DFT results

According to DFT (PBEsol), Nb4Ru2CoCu in Amm2 has an energy of formation of -0.08 eV per atom.

At the optB86b-vdW level, Mn5Ga in Cmmm (remark: doubtful: it includes the strain energy of another functional's geometry) shows an energy of formation of -0.06 eV per atom.

At the HSE06 hybrid DFT level, Ni4Y3Ge4 in Immm shows an energy of formation of -0.79 eV per atom.

At the HSE06 hybrid DFT level, YLaCu2S4 in I-4m2 shows an energy of formation of -1.41 eV per atom.

According to optB88-vdW, ZnPt4Zr2Mg in R-3m (remark: doubtful: it includes the strain energy of another functional's geometry) has an energy of formation of -0.98 eV per atom.

At the AM05 level, Ni2Nb2Si3Ge in P4mm shows an energy of formation of -0.32 eV per atom.

At the PET-OMAD-S (machine-learned potential) level, ZrCs2Br5Cl in I4mm shows an energy of formation of -1.86 eV per atom.

At the r2SCAN+rVV10 level, Re2Zr2STe7 in P3m1 shows an energy of formation of -0.47 eV per atom.

At the r2SCAN meta-GGA level, PbCaK2Br6 in Fm-3m shows an energy of formation of -1.85 eV per atom.

At the DFT-LDA level, GaIn3N2As2 in Pmm2 (remark: doubtful: it includes the strain energy of another functional's geometry) shows an energy of formation of -0.03 eV per atom.

According to r2SCAN meta-GGA, Ti2Hf5N3 in R-3m has an energy of formation of -1.15 eV per atom.

At the PET-OMat-S (machine-learned potential) level, Ni5Eu in P6/mmm shows an energy of formation of -0.16 eV per atom.

At the HSE06 hybrid DFT level, Ti2WZr2C5 in R-3m shows an energy of formation of -0.77 eV per atom.

At the DFT-LDA level, Pd5Pt2Fe3 in P4/mmm (remark: doubtful) shows an energy of formation of -0.05 eV per atom.

According to r2SCAN meta-GGA, RuYCa2O6 in C2/m (remark: not the ground state) has an energy of formation of -2.74 eV per atom.

According to PET-OMat-S (machine-learned potential), CaNi4In2Sn in R-3m has an energy of formation of -0.13 eV per atom.

At the PET-MAD-S 1.6 (machine-learned potential) level, AlGaIn4P6 in Cm shows an energy of formation of -0.44 eV per atom.

According to BLYP, RuIrNi2Al4 in Pmm2 has an energy of formation of -0.77 eV per atom.

According to DFT-LDA, HfNbCS in P-3m1 (remark: doubtful: it includes the strain energy of another functional's geometry) has an energy of formation of -1.33 eV per atom.

According to DFT (PBEsol), KAgZnO2 in C2/m has an energy of formation of -0.93 eV per atom.

According to MS-PBEl, AlNi2Cr in Pm-3m (remark: not the ground state; doubtful: it includes the strain energy of another functional's geometry) has an energy of formation of -0.25 eV per atom.

According to DFT-LDA, Bi2Sc2Rb2S in I4/mmm (remark: doubtful: it includes the strain energy of another functional's geometry) has an energy of formation of -1.03 eV per atom.

According to r2SCAN meta-GGA, Ru8Pt in I4/mmm has an energy of formation of 0.07 eV per atom.

According to DFT-LDA, CaRbCO3F in P-6m2 (remark: doubtful: it includes the strain energy of another functional's geometry) has an energy of formation of -2.64 eV per atom.

According to DFT (PBEsol), ZnCd6Te7 in R3m has an energy of formation of -0.36 eV per atom.

At the DFT (PBEsol) level, Pt4Nb3 in I4/mmm shows an energy of formation of -0.60 eV per atom.

At the DFT-LDA level, Rb2NbBr4I2 in I4/mmm (remark: doubtful: it includes the strain energy of another functional's geometry) shows an energy of formation of -1.47 eV per atom.

According to revTPSS, Cu6LaAs2 in P4/mmm (remark: doubtful: it includes the strain energy of another functional's geometry) has an energy of formation of -0.35 eV per atom.

At the DFT-LDA level, C4H4BI3N2 in P-1 (remark: doubtful: it includes the strain energy of another functional's geometry) shows an energy of formation of -0.25 eV per atom.

According to r2SCAN meta-GGA, Sc2GeSe4 in Fd-3m has an energy of formation of -1.40 eV per atom.

According to DFT (PBEsol), NbNiBa4O8 in Cmmm has an energy of formation of -2.59 eV per atom.

At the r2SCAN meta-GGA level, CoBaC2O6 in R-3m shows an energy of formation of -1.88 eV per atom.